Simulation summary

With r2SCAN, we obtain for a 2D slab of ReSeTe (fixed WSeTe cell) a density of states within about 0.2 eV of the Fermi level of 1.125 states/eV per atom. Calculations on orthorhombic MoNb (#65) (under 4 GPa pressure) with LDA yield a density of states within about 0.2 eV of the Fermi level of 0.575 states/eV per atom and a mean Fermi velocity of 8.343 10⁵ m/s. Calculations on cubic tantalum metal (#229) with PBEsol yield a density of states within about 0.2 eV of the Fermi level of 1.299 states/eV per atom, a mean Fermi velocity of 6.167 10⁵ m/s, a shear modulus (Hill average) of 74.62 GPa, a Young's modulus (Hill average) of 199.9 GPa, an elastic constant C11 of 287.7 GPa and an elastic constant C12 of 167.7 GPa. As measured, it has a shear modulus of 69 GPa (bcc (A2)), a Young's modulus of 186 GPa (body-centered cubic, 298 K), a C11 of 267 GPa (bcc, single crystal, 298 K) and a C12 of 160.8 GPa (single crystal, 300 K). Calculations on trigonal Al<sub>5</sub>CuNiPt<sub>2</sub> (#156) (under 3 GPa pressure) with PBEsol yield a density of states within about 0.2 eV of the Fermi level of 0.486 states/eV per atom. With AM05, we obtain for orthorhombic Ti<sub>3</sub>HfN<sub>4</sub> (#65) (ε<sub>biax</sub> = +2% in the (001) plane) a density of states within about 0.2 eV of the Fermi level of 0.442 states/eV per atom. Calculations on TiMoCo6 (P-6m2) (-1.2% biaxial strain in the (0001) plane) with PBEsol yield a density of states within about 0.2 eV of the Fermi level of 0.901 states/eV per atom, an energy relative to the unstrained cell of 5.611 meV/atom and a mean in-plane stress, positive in tension of -7.173 GPa. With LDA, we obtain for rutile vanadium dioxide a density of states within about 0.2 eV of the Fermi level of 0.683 states/eV per atom, a spin polarisation near the Fermi level of 42.20 % and a largest spin moment on one atom of 0.812 μB. Calculations on B20 NiSi (P213) (-1.2% biaxial strain in the (001) plane) with PW91 yield a density of states within about 0.2 eV of the Fermi level of 0.327 states/eV per atom. Calculations on tetragonal Ge<sub>3</sub>Sn (#115) (ε<sub>biax</sub> = -2% in the (100) plane) with PBE yield a density of states within about 0.2 eV of the Fermi level of 0.062 states/eV per atom, an energy relative to the unstrained cell of 7.907 meV/atom and a mean in-plane stress, positive in tension of -2.342 GPa. Calculations on rhombohedral Co<sub>3</sub>GeSnS<sub>2</sub> (#166) (ε<sub>biax</sub> = -0.5% in the (0001) plane) with PBEsol yield a density of states within about 0.2 eV of the Fermi level of 0.629 states/eV per atom, a spin polarisation near the Fermi level of 5.56 %, a largest spin moment on one atom of 0.107 μB, an energy relative to the unstrained cell of 0.658 meV/atom and a mean in-plane stress, positive in tension of -1.071 GPa. With r2SCAN, we obtain for VSnS3Se (P3m1) a density of states within about 0.2 eV of the Fermi level of 0.247 states/eV per atom, a spin polarisation near the Fermi level of 87.20 % and a largest spin moment on one atom of 1.337 μB. With r2SCAN, we obtain for orthorhombic NbZr<sub>2</sub>HfN<sub>4</sub> (#65) (ε<sub>biax</sub> = +2.25% in the (001) plane) a density of states within about 0.2 eV of the Fermi level of 0.350 states/eV per atom. With LDA, we obtain for tetragonal Mo<sub>3</sub>Nb<sub>3</sub>C<sub>4</sub> (#99) (under 7.5 GPa pressure) a density of states within about 0.2 eV of the Fermi level of 0.483 states/eV per atom. Calculations on tetragonal CuHgBr<sub>2</sub> (#115) with RPBE+D3 yield a density of states within about 0.2 eV of the Fermi level of 0.600 states/eV per atom and a mean Fermi velocity of 2.429 10⁵ m/s. Calculations on cubic VKAg<sub>2</sub>F<sub>6</sub> (#225) with RPBE yield a density of states within about 0.2 eV of the Fermi level of 0.807 states/eV per atom, a spin polarisation near the Fermi level of 91.33 % and a largest spin moment on one atom of 1.496 μB. With PBE, we obtain for rhombohedral GaInNSb (#160) a density of states within about 0.2 eV of the Fermi level of 0.242 states/eV per atom, a mean Fermi velocity of 4.361 10⁵ m/s, a Drude plasma energy (along c) of 1.921 eV, a resistivity times mean free path, ρλ (mean over directions) of 36.85 10⁻¹⁶ Ω m², a resistivity times mean free path, ρλ (in the basal plane) of 30.37 10⁻¹⁶ Ω m² and a resistivity times mean free path, ρλ (along c) of 64.31 10⁻¹⁶ Ω m². Calculations on orthorhombic In<sub>2</sub>AuCuAg<sub>4</sub> (#25) (fixed Ag<sub>4</sub>CuNiIn<sub>2</sub> cell) with vdW-DF-C09 yield a density of states within about 0.2 eV of the Fermi level of 0.295 states/eV per atom. Calculations on orthorhombic PtIrW<sub>2</sub> (#25) with WC yield a density of states within about 0.2 eV of the Fermi level of 0.486 states/eV per atom and a mean Fermi velocity of 5.414 10⁵ m/s. Calculations on WC-type molybdenum phosphide (ε<sub>biax</sub> = -2% in the (0001) plane) with PBE yield a density of states within about 0.2 eV of the Fermi level of 0.377 states/eV per atom, a mean Fermi velocity of 6.384 10⁵ m/s, an energy relative to the unstrained cell of 14.03 meV/atom and a mean in-plane stress, positive in tension of -7.724 GPa. Calculations on rhombohedral WTa<sub>3</sub>C<sub>4</sub> (#166) (-2% strain applied along the [0001] axis) with PBEsol yield a density of states within about 0.2 eV of the Fermi level of 0.337 states/eV per atom, an energy relative to the unstrained cell of 6.295 meV/atom and a uniaxial stress, positive in tension of -9.087 GPa. With PBEsol, we obtain for orthorhombic WTaN<sub>2</sub> (#25) a density of states within about 0.2 eV of the Fermi level of 0.385 states/eV per atom and a mean Fermi velocity of 5.158 10⁵ m/s. With LDA, we obtain for cubic NiFe<sub>2</sub>Si (#216) (under 5 GPa pressure) a density of states within about 0.2 eV of the Fermi level of 1.127 states/eV per atom, a mean Fermi velocity of 2.451 10⁵ m/s, a spin polarisation near the Fermi level of -47.98 % and a largest spin moment on one atom of 2.269 μB. Calculations on orthorhombic MoWNbSi<sub>6</sub> (#42) (+1.6% (001) biaxial strain, out-of-plane dimension fixed) with LDA yield a density of states within about 0.2 eV of the Fermi level of 0.300 states/eV per atom. Calculations on gray tin (tin) (under 0.5 GPa pressure) with PBE yield a density of states within about 0.2 eV of the Fermi level of 0.073 states/eV per atom.